We ran DFT (r2SCAN) on triclinic AmS2O9 [No. 2] and found that its sizes of spin moments (with spin-orbit coupling, Am) is 2.37 μB and its net spin moment (with spin-orbit coupling) is 2.85 μB per formula unit.
When tetragonal Be4Pt5Ti [No. 123] is calculated with DFT (r2SCAN), the energy of formation is -0.84 eV/atom.
We ran DFT (r2SCAN) on cubic Cr4CoCuS8 [No. 216] and found that its mean Bader basin volume (Cu) is 13.5 Å³, its mean Bader basin volume (Co) is 12.7 Å³, its mean Bader basin volume (Cr) is 9.5 Å³ and its mean Bader basin volume (S) is 21.9 Å³.
When tetragonal Zn2Au2Mg [No. 139] is calculated with DFT (r2SCAN), the width of hyperbolic range is 0.00 eV and the mean interband ε2 from 800 to 2500 nm is 42.
When monoclinic CrMnTeO6 [No. 15] is calculated with hybrid DFT (HSE06), the computed least direct gap is 1.50 eV and the computed band gap with spin-orbit coupling is 1.41 eV.
We ran DFT (r2SCAN) on trigonal NbInSeS [No. 156] and found that its states at the Fermi level per eV per atom of its element (In 5s) is 0.19, its states at the Fermi level per eV per atom of its element (In 5p) is 0.18, its states at the Fermi level per eV per atom of its element (Nb 4d) is 0.80, its states at the Fermi level per eV per atom of its element (Se 4p) is 0.14 and its states at the Fermi level per eV per atom of its element (S 3p) is 0.16.
We ran hybrid DFT (HSE06) on Ba3YTi2O9 [P-3m1] and found that its computed gap of one spin is 4.50 eV.
We ran r²SCAN+rVV10 on triclinic C26H38Ge2N4 [No. 2] and found that its electrons per atom (filled shells, Ge 4p) is 1.7, its band centre from the valence band top (filled shells, Ge 4p) is -2.30 eV, its electrons per atom (filled shells, C 2p) is 2.9 and its band centre from the valence band top (filled shells, C 2p) is -5.50 eV.
We ran r²SCAN+rVV10 on GeTe [R-3m] and found that its nearest neighbours (Ge–Te) is 2.75 Å.
When tetragonal RbCsH2 [No. 123] is calculated with r²SCAN+rVV10, the mean electron mass is 0.50 m_e.
We ran DFT (r2SCAN) on monoclinic Ti2HfO6 [No. 12] and found that its elastic constant (C11) is 300 GPa, its elastic constant (C12) is 133 GPa, its elastic constant (C13) is 119 GPa, its elastic constant (C22) is 357 GPa, its elastic constant (C23) is 128 GPa and its elastic constant (C33) is 238 GPa.
We ran DFT (r2SCAN) on Pd8GaTe2 [Immm] and found that its nearest neighbours (Pd–Ga) is 2.52 Å and its nearest neighbours (Pd–Te) is 2.64 Å.
We ran r²SCAN+rVV10 shifted to the HSE06 gap on orthorhombic Tl4KI5 [No. 71] and found that its refractive index at long wavelengths is 2.25, its electronic permittivity is 5.08, its refractive index at 589 nm is 2.41, its birefringence at long wavelengths is 0.026, its birefringence at 589 nm is 0.043 and its Abbe number is 10.
We ran DFT (r2SCAN) on Cu5Au4Ga [P-1] and found that its states at the Fermi level per eV per atom of its element (Cu 3d) is 0.10, its states at the Fermi level per eV per atom of its element (Au 5d) is 0.096, its states at the Fermi level per eV per atom of its element (Ga 4s) is 0.10 and its states at the Fermi level per eV per atom of its element (Ga 4p) is 0.49.
When HfI4 [C2/c] is calculated with r²SCAN shifted to the HSE06 gap with spin–orbit coupling, the refractive index at long wavelengths is 2.30, the electronic permittivity is 5.28, the refractive index at 589 nm is 2.50, the birefringence at long wavelengths is 0.060, the birefringence at 589 nm is 0.084 and the onset of direct absorption at 1 per μm is 2.78 eV.
When orthorhombic TcOF3 [No. 19] is calculated with DFT (r2SCAN), the hole mass (along c) is 13 m_e, the hole mass (along a) is 15 m_e and the hole mass (along b) is 18 m_e.